First-principles data

According to r2SCAN+rVV10, the reaction Si-CH3 + HBr → Si-Br + CH4 of one molecule with one Si-CH3 bond in hydrogenated amorphous silicon carbonitride (a-SiCN:H, 39 at.% H, Si₃₆N₂₂C₂₈H₅₄ cell) (at a typical Si–C linkage of 1.86 Å, target Si bonded to 2 N and 2 C, leaving C to 3 H and 1 Si, with Si–C–X angles of 110°, 110° and 113°) (remark: not checked against measurements; the glass is a bond-switching model) has an energy of the pre-reaction complex relative to the gas-phase molecule and the bare glass of -0.15 eV.
At the r2SCAN+rVV10 level, the reaction Si-O + HF → Si-F + H-O of one molecule with one Si-O bond in porous organosilicate glass (SiCOH) with two methyl groups to three Si (modelled as Si27C18O45H54) (at one 1.63 Å bond picked as typical, with the attacked Si bonded to 3 O and 1 C, and the leaving O to 2 Si at an angle of 133° to the bond) (remark: not checked against measurements; the glass is a bond-switching model) shows an energy of the pre-reaction complex relative to the gas-phase molecule and the bare glass of -0.46 eV.